First-principles data

Task: estimate the r2SCAN on r2SCAN+rVV10 geometries result for one Cl2 molecule in borophosphosilicate glass with three B and two P to 14 Si (modelled as Si28B6P4O75) (at one cell's lowest site, centred 2.91 Å from the nearest atom of the undisturbed glass, closest contact Cl to O 2.66 Å) (remark: not checked against measurements; the glass is a bond-switching model).
Answer: incorporation energy relative to the isolated gas species (negative if bound) -0.02 eV

Q: What does transition-state theory on HSE06-D3(BJ)//r2SCAN+rVV10 give for bis(ethylcyclopentadienyl)ruthenium adsorbed on a full inhibitor layer of butylamine (bound by BuNH2 → C4H11N*; 1.7 per nm²) on a-Si3N4 surface bearing 4.3 NH2 groups and 4.3 NH groups per nm² (1.16 nm² cell) (remark: not checked against measurements; one patch of a glass that a learned potential made; the reference layer relaxed to a lower form; the slab has a lower form; with estimated vibrations)?
A: The Arrhenius E_des for intact molecular desorption at 250 °C is 0.99 eV, the log10 k_des (k_des in s⁻¹) for desorption of the intact molecule at 150 °C is 6.4, the log10 k_des (k_des in s⁻¹) for desorption of the intact molecule at 250 °C is 8.7 and the log10 k_des (k_des in s⁻¹) for desorption of the intact molecule at 350 °C is 10.2.

Q: What does optB88-vdW//rev-vdW-DF2 give for the loss of one Cl atom from adsorbed Al(CH3)3Cl to the Rh(211) surface, leaving Al(CH3)3* and Cl* (remark: this method puts whole depositions too far uphill; a pose with a barely broken bond is lower)?
A: The surface reaction energy ΔE, each adsorbate in its own cell is -1.14 eV.

Task: estimate the r²SCAN result for a Zn atom (neighbours O at 1.90, 1.97, 2.00 and 2.06 Å; nearest metal Zn at 3.18 Å; 2.22 Å from the defect) at interstitial H (charge +1; as a hydroxyl; nearest metals Zn at 2.2 Å, Zn at 2.6 Å, In at 2.6 Å, In at 2.7 Å and In at 2.8 Å) in amorphous indium gallium zinc oxide with an atomic ratio of In:Ga:Zn = 4:2:3 (remark: not checked against measurements; a learned potential made the glass; without the cell's charged background, about 0.2 eV higher per unit of positive charge; with the core hole its sign may differ).
Answer: initial-state contribution to the Zn 1s binding energy shift from the average over Zn atoms in the defect-free film -0.02 eV and initial-state Zn 1s core-level shift (CLS) from the same atom's binding energy in the pristine structure 0.40 eV